Computed values

We ran r²SCAN+rVV10 on H-covered amorphous InGaZnO4 (12.0 H/nm², initially bare) (1.16 nm² cell) (remark: a rebuilt layer, which a real surface needn't reach; from a provisional projection; one patch of a glass that a learned potential made) and found that its average ICOHP of the H-O bonds for added H coordinated to 1 O is -9.24 eV and its mean ICOBI per H–O bond, added H with 1 O neighbours is 0.76.

We ran r²SCAN-D4//ωB97X-D3(BJ) on the gas-phase dissociation InCl2(NMe3) → InCl2 + NMe3 (remark: not checked against measurements) and found that its bond dissociation energy D_0 is 1.14 eV.

When interstitial Al in HfSiO4 [I41/amd] (in the lowest form on its migration path) is calculated with PBEsol (remark: not checked against measurements), the lowest principal value of the elastic dipole tensor for q = +3, EF = E_VBM (positive = expansive) is 7.1 eV, the P2 (principal elastic dipole components ordered P1 ≤ P2 ≤ P3, positive = expansive), q = +3, EF = E_VBM is 11.0 eV and the highest elastic dipole principal value for the defect with charge +3, Fermi level at the top of the valence band (expansion positive) is 18.9 eV.

We ran HSE06 on r²SCAN geometries on an O atom (neighbours Ga at 1.85 Å (which has 4 O), Ga at 1.86 Å (4 O), Ga at 1.88 Å (4 O); H at 2.22 Å; 2.22 Å from the defect) at interstitial H (charge 0; as H on metal; nearest metals Zn at 1.8 Å, Ga at 2.6 Å, Ga at 2.7 Å, Ga at 2.8 Å and Ga at 2.9 Å) in gallium zinc oxide (amorphous, 1 Ga per 1 Zn) (remark: a learned potential made the glass; this form is never the stable one in HSE06) and found that its ¹⁷O isotropic hfcc is -28.5 MHz, its ¹⁷O HFC tensor principal value of least magnitude is -17.6 MHz, its principal value of A(¹⁷O) with the second-largest magnitude is -17.6 MHz and its ¹⁷O HFC tensor principal value of greatest magnitude is -50.4 MHz.